Computed values

- (10-10) HfN surface (P63/mmc, #194), 5.5 Å slab: DFT (r2SCAN) (remark: doubtful) density of states within about 0.2 eV of the Fermi level 0.232 states/eV per atom
- Pb2SnS2Se (P3m1), (11-20) surface, 4.3 Å film: HSEsol calculated band gap 2.0 eV
- (100) Ga5As4Sb surface (Imm2, #44), 8.2 Å slab: PBE+D3 (remark: doubtful: it includes the strain energy of another functional's geometry) surface energy 0.7 J/m²
- La5Pb3Cl (P63/mcm), neutral Cl vacancy, 36-atom cell, from the pure elements: MACE-MPA-0 (machine-learned potential) formation energy 4.0 eV